the iron vanadium oxide FeVO$_4$ (I$\bar{4}$m2, No. 119) was studied in DFT-PBEsol, where its unit-cell parameter a equals 5.759 Å and its lattice parameter c equals 8.181 Å.
Within vdW-DF-cx, the (001) surface of ScTiNi (Pnma) (14.7 Å film) is found to have an electronic density of states near the Fermi level (within about 0.2 eV) of 1.066 states/eV per atom.
Within HSE03, intermetallic TiTa$_4$Mo$_5$ (P4/mmm, No. 123) is found to have an electronic density of states near the Fermi level (within about 0.2 eV) of 0.836 states/eV per atom.
The (100) surface of ZrMnPt2 (I4/mmm) (12.0 Å film) was studied in DFT (LDA), where its electronic density of states near the Fermi level (within about 0.2 eV) equals 0.925 states/eV per atom, its spin polarisation near the Fermi level equals -35.76 % and its largest local magnetic moment (spin contribution) equals 4.022 μB.
A Sn-on-Ga substitution in intermetallic Zr$_3$Ru$_4$Ga (R$\bar{3}$m, No. 166) (1 out of 4) was studied in r²SCAN-L (remark: doubtful: it includes the strain energy of another functional's geometry), where its substitutional energy equals 0.04 eV.
ScNi3Ga2 (P63/mmc) was studied in MACE-MPA-0 (machine-learned potential), where its lowest zone-center optical phonon frequency (negative if imaginary) equals 69.93 1/cm.
Within DFT-r2SCAN, the (100) surface of Zr2Si (I4/mmm) (9.7 Å film) is found to have an electronic density of states near the Fermi level (within about 0.2 eV) of 0.969 states/eV per atom.
intermetallic LaPtInGa$_2$ (P4/nmm, No. 129) was studied in DFT-PBEsol, where its electronic density of states near the Fermi level (within about 0.2 eV) equals 0.442 states/eV per atom.
Within DFT-PBEsol, intermetallic Fe$_4$NiIn$_2$ (C2/m, No. 12) is found to have a calculated band gap of 0.00 eV.
Within HSEsol, Cu3Au-type Cu$_3$Pd is found to have an electronic density of states near the Fermi level (within about 0.4 eV) of 0.246 states/eV per atom.
Within DFT-r2SCAN, a (10$\bar{1}$0)-oriented surface of hafnium arsenide Hf$_2$As (P$\bar{6}$2m, No. 189) (d$_{slab}$ = 18.7 Å) is found to have a surface energy γ of 1.41 J/m².
Within DFT-HSE06, a neutral vacancy on the Ta sublattice (site 2 of 3) in intermetallic Ta$_3$Mo (I4/mmm, No. 139) (32-atom cell, Mo-rich growth conditions) (remark: doubtful: it includes the strain energy of another functional's geometry) is found to have a ΔE$_f$ of 4.08 eV.